| crystal | system | functional | remark | free energy of adsorption with harmonic vibrational contributions at 200 °C and 10 Pa [eV] | free energy of adsorption with harmonic vibrational contributions at 300 °C and 10 Pa [eV] | free energy of adsorption with harmonic vibrational contributions at 400 °C and 10 Pa [eV] |
|---|---|---|---|---|---|---|
| Al(CH3)2Cl adsorbed on the Al-terminated Ni2Al3(10-11) surface | - | rev-vdW-DF2 | this method missed its lab check on binding energies | -0.34 | -0.06 | 0.22 |
| Cu(hfac)(cod) adsorbed on Al/Cu-terminated θ-CuAl2(101) | cod: 1,5-cyclooctadiene, hfac: hexafluoroacetylacetonate | r2SCAN+rVV10//rev-vdW-DF2 | the same calculation in rev-vdW-DF2 missed its lab check on binding energies | -1.36 | -1.05 | -0.74 |
| SiF3I on the Co/Si-terminated (110) surface of CoSi2 | - | optB88-vdW//rev-vdW-DF2 | the same calculation in rev-vdW-DF2 missed its lab check on binding energies | 0.64 | 0.88 | 1.12 |
| AlH[N(CH3)2]2 adsorbed on Al-terminated NiAl(100) | - | RPBE//rev-vdW-DF2 | the same calculation in rev-vdW-DF2 missed its lab check on binding energies | -0.37 | -0.05 | 0.27 |
| CH3Br on the Si-terminated ZrSi2(021) surface (axes c < a < b) | - | rev-vdW-DF2 | this method missed its lab check on binding energies | 0.53 | 0.76 | 0.97 |
| N2 adsorbed on Ir(100) | - | r2SCAN+rVV10//rev-vdW-DF2 | the same calculation in rev-vdW-DF2 missed its lab check on binding energies | 0.28 | 0.50 | 0.71 |
| CO2 adsorbate on Al/Cu-terminated η2-CuAl(001) slab (axes b < c < a) | - | rev-vdW-DF2 | this method missed its lab check on binding energies | -0.36 | -0.10 | 0.15 |
| PF3(ads) on Rh(100) | - | rev-vdW-DF2 | this method missed its lab check on binding energies | -0.58 | -0.34 | -0.09 |
| SiCl3CH3 adsorbed on Si/Ti-terminated C54-TiSi2(131) (axes a < b < c) | - | optB88-vdW//rev-vdW-DF2 | the same calculation in rev-vdW-DF2 missed its lab check on binding energies | 0.18 | 0.43 | 0.67 |
| cyclo[CH(CH3)CH2CH2CH2CH2] on the Al-terminated (110) surface of D0₂₃ ZrAl3 | - | rev-vdW-DF2 | this method missed its lab check on binding energies | 0.69 | 0.92 | 1.16 |
| RuCl3 adsorbed on Al/Ru-terminated RuAl(110) | - | r2SCAN+rVV10//rev-vdW-DF2 | the same calculation in rev-vdW-DF2 missed its lab check on binding energies; some starts fell apart, so it may be short-lived; the slab's lower magnetic state isn't used | -3.46 | -3.17 | -2.87 |
| cyclo[CH(SiH3)CHCHCHCH] adsorbed on Mo/Si-terminated tetragonal MoSi2(110) | - | rev-vdW-DF2 | this method missed its lab check on binding energies; some starts fell apart, so it may be short-lived | -0.99 | -0.67 | -0.36 |
| TiF3 on the Si/Ti-terminated (0001) surface of Ti5Si3 | - | rev-vdW-DF2 | this method missed its lab check on binding energies; the program warned about an electronic state | -2.16 | -1.88 | -1.60 |